Simulation summary

transition-state theory on optB88-vdW//r²SCAN+rVV10 gives tris(dimethylamino)silane adsorbed on a full inhibitor layer of butanethiol (bound by BuSH → C4H9* + S* + ½ H2; 2.7 per nm²), less one molecule per cell, on bare W(110) (1.48 nm² cell, gas at 10 Pa) (remark: not checked against measurements; with estimated vibrations) a log10 of the equilibrium fractional coverage by the intact molecule at 250 °C, ignoring reactions of -4.6.
B3LYP-D4/C-PCM predicts that the second transition state in the aqueous cleavage of the Si-O bond of Si(OCH3)2(CH2OC(O)(CH2CH2CH3))-OCH3 by acid hydrolysis with H3O⁺ (3 further explicit waters, etchant at 1 mol/L, associative path; at this point: Si-O breaks and H transfer) has an interatomic distance r(Si-O) for the bond to the departing group of 2.425 Å and an unsigned wavenumber of the imaginary mode of 85 cm^-1.
r2SCAN gives a Zn atom (bonded to 4 O; 3.13 Å from the defect) at interstitial H (charge -1; as a hydroxyl; nearest metals In at 2.5 Å, Zn at 2.7 Å, Zn at 2.7 Å, Zn at 2.7 Å and Zn at 2.7 Å) in amorphous In-Ga-Zn-O (In:Ga:Zn = 1:1:4) (remark: such values missed their lab check; a learned potential made the glass; metals trap two of the electrons, and in HSE06 such forms are almost never as stable as charge +1; includes a lasting rearrangement of the glass) a C_Q (e²qQ/h) of ⁶⁷Zn of 35.2 MHz and an EFG asymmetry parameter η of 0.21.
HSE06 predicts that complex of one oxygen vacancy and 2 hydrogen atoms near the a-HfO2/a-InGa3Zn2O8 interface (2.5 Å from interface 1 on the amorphous InGa3Zn2O8 side) (remark: one site in one model; one charge is only metastable; includes a wider rearrangement of the stack; this method missed its lab check) has a thermodynamic charge-state transition energy (+2/+1) measured from the valence band top of amorphous InGa3Zn2O8 of 4.32 eV.
transition-state theory on ωB97M-V//r²SCAN+rVV10 predicts that (ethylcyclopentadienyl)(pyrrolyl)ruthenium adsorbed on a full inhibitor layer of acetic acid (bound by AcOH + OH* → C2H3O2* + H2O; 3.4 per nm²), less one molecule per cell, on amorphous SiO2 film surface with an areal OH density of 4.1/nm² (in-plane cell area 1.45 nm²) (remark: not checked against measurements; one patch of a glass that a learned potential made; the slab has a lower form; with estimated vibrations) has an activation energy of non-dissociative desorption at 250 °C (Arrhenius) of 0.94 eV, a log10(k_des/s⁻¹) for molecular desorption at 150 °C of 6.8, a log10(k_des/s⁻¹) for molecular desorption at 250 °C of 8.9 and a log10(k_des/s⁻¹) for molecular desorption at 350 °C of 10.4.
r²SCAN+rVV10 on rescaled rev-vdW-DF2 geometries predicts that F in place of one Al atom 2.5 Å below the Al/Sc-terminated Al3Sc(111) surface (F relaxes off the site) (remark: the same calculation in rev-vdW-DF2 missed its lab check on pure metals) has a F_Al defect formation energy with chemical potentials fixed by gas-phase HF minus ½ H2 for F and the elemental solid for Al of 0.70 eV and a segregation energy E_seg with respect to the same type of site at a depth of 4.9 Å (negative if this site is favoured) of -0.23 eV.
r²SCAN+rVV10 gives SiH2Cl2 on an unpassivated Ge(100) wafer surface, p(2×2) with buckled dimers (molecularly adsorbed at 0.78 per nm²) (remark: at best metastable, as a reacted form is lower in r2SCAN+rVV10) a net charge of the adsorbed species by Bader partitioning of -0.02 e and a change in vacuum level on adsorption of -0.13 eV.
RPBE predicts that Al grain-boundary self-diffusion along the Σ9(221)[1-10] symmetric tilt boundary of fcc Al (remark: the same calculation in r2SCAN missed its lab check) has a [1-10] diffusion activation energy, migration plus any defect formation of 0.70 eV, a [11-4] diffusion activation energy, migration plus any defect formation of 0.70 eV and a minimum activation energy over directions, referenced to bulk diffusion of -0.55 eV.